First-principles data

Q: What does r2SCAN+rVV10 give for the band of the rock of CH3 bonded to N (mixed with the antisymmetric deformation of CH3 bonded to N; the highest in wavenumber of 3 such; 4 modes per cell) at the reacting site after the step Hf(NMe2)4 → Hf(NMe2)3* + NMe2* on bare Al(111) surface (1.1 nm² cell) (remark: such values missed their lab check in r2SCAN+rVV10; the product may have lower forms)?
A: The intensity-weighted band center in the harmonic approximation is 1266 1/cm.

Task: estimate the rev-vdW-DF2 result for the band of the O-H stretch of OH bonded to Hf (the highest in wavenumber of 3 such; one mode per cell) at the reacting site before the step Hf-O-H* + TiCl4 → Hf-O-TiCl3* + HCl (earlier: HfCl4 binds at O-H and loses Cl as HCl, then H2O replaces the grafted group's Cl with OH, releasing HCl (three times)) on alpha-cristobalite SiO2 (101) surface carrying 4.9 × 10¹⁴ single silanols/cm² (1.6 nm² cell) (remark: such values missed their lab check in r2SCAN+rVV10).
Answer: band position (harmonic approximation) 3804 1/cm

Task: estimate the r²SCAN result for N on P's site next to P on In's site in zinc-blende InP [F-43m] (charge 0, C3v symmetry, local vibrational mode: the 4th highest of 7 found about its light atoms, mostly of atoms other than the defect's N and P, 2-fold degenerate, in a phonon gap) (remark: its lab check passed, but had no case like this; further local modes may be missing).
Answer: harmonic wavenumber ν̃ 279 1/cm

Task: estimate the GGA-PBEsol result for the band of the Hf-O stretch of O bonded to Hf and Si (mixed with the antisymmetric Hf-O stretch of O bonded to three Hf and Si; one mode per cell) at the reacting site after the step O-H* + Si2Cl6 → O-Si(SiCl3)Cl2* + HCl (SiCl3 = trichlorosilyl) on hydroxylated monoclinic HfO2(-111) slab carrying 2.3 bridging and 2.3 terminal OH groups per square nanometer (1.3 nm² cell) (remark: such values missed their lab check in r2SCAN+rVV10; the product may have lower forms).
Answer: band position (harmonic approximation) 591 1/cm

Q: What does RPBE give for a tungsten vacancy defect next to hydrogen at an interstitial site in tungstenite (S2W) [P63/mmc] (2H polytype, at the measured lattice, charge 0, Cs symmetry, local vibrational mode: the highest of 3, mainly a stretch of S-H)?
A: The harmonic wavenumber ν̃ is 2502 1/cm.

Task: estimate the GGA-PBEsol result for the band of the bend of CH bonded to two C, Mo and Pt (mixed with the rock of CH3 bonded to C; bend of CH bonded to two C and three Mo; one mode per cell) at the reacting site after the step Pt(MeCp)Me3 → Pt(MeCp)Me2* + Me* on bare Mo(110) surface (1.1 nm² cell) (remark: such values missed their lab check in r2SCAN+rVV10; other bonds also changed, which the equation doesn't show; the product may have lower forms).
Answer: band position (harmonic approximation) 994 1/cm

Q: What does RPBE at r2SCAN's lattice give for a magnesium substitutional on gallium next to beryllium at an interstitial site in GaN (charge +1, Cs symmetry, local vibrational mode: the 3rd highest of 8, mostly of atoms other than the defect's Be, in a phonon gap) (remark: its lab check passed, but had no case like this)?
A: The harmonic wavenumber ν̃ is 503 1/cm.

Q: What does PBEsol at r2SCAN's lattice give for a silver substitutional on cadmium next to a phosphorus substitutional on tellurium in CdTe (charge +2, Cs symmetry, local vibrational mode: the 2nd highest of 4) (remark: the structure may be metastable in r2SCAN)?
A: The ω_harm (64-site cell, 1 k-point) is 267 1/cm.

Task: estimate the GGA-PBEsol result for the band of the torsion of OH bonded to Ga (the 2nd highest in wavenumber of 3 such; one mode per cell) at the reacting site after the step O-H* + MoO2Cl2 → O-MoO2Cl* + HCl on GaAs(110) with OH and H coadsorbed one per site on all first-layer Ga and As atoms respectively (1.4 nm² cell) (remark: the product may have lower forms).
Answer: band position (harmonic approximation) 515 1/cm

Q: What does HSE06 at r2SCAN's lattice give for carbon on the silicon site next to a gallium substitutional on silicon in 4H-CSi (4H polytype, charge -1, Cs symmetry, local vibrational mode: the 2nd highest of 4, mostly of atoms other than the defect's C, in a phonon gap) (remark: its lab check passed, but had no case like this)?
A: The harmonic wavenumber ν̃ is 701 1/cm.

Task: estimate the r²SCAN result for an aluminum substitutional on yttrium next to a nitrogen substitutional on oxygen in cubic O3Y2 (charge +2, C1 symmetry, local vibrational mode: the 4th highest of 5) (remark: its lab check passed, but had no case like this).
Answer: harmonic wavenumber ν̃ 657 1/cm, harmonic vibrational frequency with the defect's ¹⁴N replaced by ¹⁵N 655 1/cm and ω_harm (¹⁶O→¹⁸O, one O at 1.81 Å from defect Al) 635 1/cm

Q: What does GGA-PBEsol give for the band of the bend of NH bonded to Al and Hf (mixed with the Hf-N stretch of NH bonded to Al and Hf; the higher in wavenumber of 2 such; one mode per cell) at the reacting site after the step N-H* + HfCl4 → N-HfCl3* + HCl on AlN(10-10) with NH2 and H coadsorbed one per site on all first-layer Al and N atoms respectively (0.9 nm² cell) (remark: the product may have lower forms)?
A: The band position (harmonic approximation) is 971 1/cm.

Task: estimate the GGA-PBEsol result for the band of the C-C stretch of CH bonded to two C and Ru (the lower in wavenumber of 2 such; one mode per cell) at the reacting site after the step Si-H* + RuCp2 → Si-Ru(C5H5)* + CpH on H–Si(100)(2×1) with one Si–H bond per dimer atom (1.2 nm² cell) (remark: the product may have lower forms).
Answer: band position (harmonic approximation) 1105 1/cm

Task: estimate the GGA-PBEsol result for the band of the antisymmetric deformation of CH3 bonded to N (the lower in wavenumber of 2 such; 2 modes per cell) at the reacting site before the step NMe2* → MeN=CH2* + H* (earlier: NMe2 is adsorbed alone) on bare Ru(0001) surface (1.0 nm² cell) (remark: such values missed their lab check in r2SCAN+rVV10).
Answer: intensity-weighted band center in the harmonic approximation 1281 1/cm

Task: estimate the r2SCAN+rVV10 result for a loss peak (mostly the Ge-H stretch of GeH bonded to Ge and two Si) in the infrared difference spectrum (after less before, reacting groups only, field normal to the surface, 20 cm-1 line width) of the step O-H* + Hf(NMe2)4 → O-Hf(NMe2)3* + HNMe2 on Si0.5Ge0.5(100) decorated with OH on each dimer's Si atom and H on its Ge atom, zigzag along the row (1.2 nm² cell) (remark: one random arrangement of the alloy; the product may have lower forms).
Answer: band position (harmonic approximation) 2036 1/cm

Q: What does rev-vdW-DF2 give for the band of the C-C stretch of CH bonded to two C and Ir (mixed with the skeletal bend at Ir bonded to two C and 9 Ir; the 3rd highest in wavenumber of 3 such; one mode per cell) at the reacting site after the step RuCp2 → Ru(C5H5)* + C5H5* on bare Ir(111) surface (1.0 nm² cell) (remark: such values missed their lab check in r2SCAN+rVV10; the product may have lower forms)?
A: The band position (harmonic approximation) is 960 1/cm.